First-principles data

Formula  Space group  Case  Method  Remark  Result
tetragonal (P42/nmc) HfO2 with Sc on 12.5% of the cation sites and compensating vacancies on 3.12% of the O sites  -  clamped to the polar phase's (001) plane at 0% biaxial strain, in its own lowest orientation, one quasi-random Hf28Sc4O62 cell  DFT-LDA  the same calculation in r2SCAN+rVV10 missed its lab check; the tetragonal cell is distorted, and is tetragonal only on average  energy relative to the polar orthorhombic Pca2_1 film 10.0 meV per formula unit
tantalum nitride (TaN)  Fm3̄m  free-standing (100) slab, 0.66 nm thick,, 3 atomic layers, 300 K, current along [001]  PBEsol on rescaled r²SCAN geometries  not checked against measurements  ballistic-limit G/W (chemical potential shift Δμ = -0.2 eV) 11.6 G₀/nm; ballistic-limit G/W (chemical potential shift Δμ = -0.1 eV) 13.3 G₀/nm; ballistic-limit G/W (chemical potential shift Δμ = +0.1 eV) 14.1 G₀/nm; ballistic-limit G/W (chemical potential shift Δμ = +0.2 eV) 13.2 G₀/nm
(110)-oriented silicon with hydrogen surface termination outside the reaction site  -  band of the Ge-H stretch of GeH3 bonded to Ge (mixed with the Si-H stretch of SiH bonded to three Si; 2 modes per cell) at the reacting site after the step Ge2H6(g) → GeH3* + GeH3* (at two bonded surface atoms (bare Ge and bare Ge)), 1.3 nm² cell  DFT (PBEsol)  not checked against measurements; the product may have lower forms  IR intensity per cell with the field normal to the surface 6.3 km/mol
sinoite (disilicon dinitride oxide)  -  Auᵢ migration, path: the lowest for long-range travel along one line, charge -1  DFT (PBEsol)  not checked against measurements  diffusion barrier 0.55 eV
t-phase ZrO₂ (P42/nmc) doped with 3.12% Al (cation-site basis) and 1.56% Cl (anion-site basis)  -  stress-free, one quasi-random Zr31AlO63Cl cell  DFT (PBEsol)  the same calculation in r2SCAN+rVV10 missed its lab check  mean static k value at fixed strain 50.8; smallest principal component of the clamped static dielectric tensor 19.7; second-largest principal static permittivity at constant strain 65.3; largest principal static ε_r at constant strain 67.5
ordered Mg₀.₇₅Cd₀.₂₅Te  P4̄3m  Hf(Cd) defect, an ordered alloy  r²SCAN+rVV10 with HSE06 band edges  such peaks were too low in GaN  PL peak position for radiative hole capture by the +1 charge state 1.25 eV
α-quartz silica  -  Te(O) defect, charge +1, spin 1/2, about C1 symmetry, nucleus: Te with 2 Si at 2.45 to 2.47 Å, part of the defect and with the most spin  PBEsol on HSE06 geometries  the isotropic part lacks core polarization; in a test radical the isotropic part was over 25% off the all-electron value  isotropic ¹²⁵Te hyperfine coupling a 417 MHz; anisotropic ¹²⁵Te hyperfine constant b (A∥ = a + 2b) -973 MHz
amorphous In-Ga-Zn oxide (In:Ga:Zn = 2:3:1)  -  O atom (bonded to 2 In and 2 Ga; 1.92 Å from the defect) at an O vacancy with one H 6.0 Å away (charge -1; as H on metal; the missing O was bonded to 1 In and 2 Ga; the metals nearest to the vacant site are In at 2.0 Å, Zn at 2.3 Å, Ga at 2.5 Å, Ga at 3.0 Å and In at 3.1 Å)  r2SCAN meta-GGA  such values missed their lab check; a learned potential made the glass; it may ionize in a larger cell; metals trap two of the electrons, and in HSE06 such forms are almost never as stable as charge +1; the sign means little, as η is near 1  nuclear quadrupole coupling constant C_Q of ¹⁷O 3.02 MHz; quadrupole asymmetry parameter η 0.97
non-crystalline In-Ga oxide of metal composition In:Ga = 1:2  -  O atom (neighbours Ga at 1.86 Å (which has 6 O), Ga at 1.96 Å (6 O), In at 2.10 Å (6 O), Ga at 2.16 Å (5 O)), defect-free, quenched sample 1, 1 eV broadening, energy scale calibrated to ZnO's measured peak  LAK with a full core hole on r²SCAN geometries  such values missed their lab check; a learned potential made the glass  oxygen K-edge photoabsorption onset (defined by σ reaching 0.25 Mb) 532.45 eV; absorption-weighted mean photon energy ⟨E⟩ at the O K edge from 528 to 548 eV 539.53 eV; X-ray absorption peak energy E_p (O K edge, 1st of 3 peaks) 534.8 eV; O K-edge absorption peak energy (2nd of 3 peaks) 540.7 eV; energy of the 3rd of 3 absorption maxima at the oxygen K edge 543.9 eV
In₂O₃ with an amorphous structure  -  In atom (bonded to 6 O at 2.10 to 2.27 Å), defect-free, quenched sample 7  HSE06 on r²SCAN geometries  such values missed their lab check, which had only other elements; a learned potential made the glass  quadrupole coupling constant C_Q of ¹¹⁵In -178 MHz
α-In₂Se₃-type AlInS₃ monolayer ordered S-Al-S-In-S upward  -  the polar form is the one with its fourfold metal below, in the reversed form with its fourfold metal above, on the polar form's lattice  DFT (PBEsol)  not checked against measurements  energy relative to the polar phase 114.20 meV per 5-atom cell; electrostatic potential offset of the upper vacuum from the lower vacuum 1.691 V
ferroelectric orthorhombic hafnium oxide  -  Sc(Hf)-N(O) complex, charge +3, spin 1/2, on the O site with 3 Hf at a mean 2.10 Å, about C1 symmetry, nucleus: Hf with 6 O at 2.04 to 2.23 Å and 1 N at 2.30 Å, 2.3 Å from the atom with the most spin  r²SCAN on HSE06 geometries  the electron may be partly the host's own; the isotropic part lacks core polarization  ¹⁷⁷Hf isotropic hyperfine parameter a_iso -10.5 MHz; ¹⁷⁷Hf anisotropic hyperfine parameter b (A∥ = a + 2b) 0.78 MHz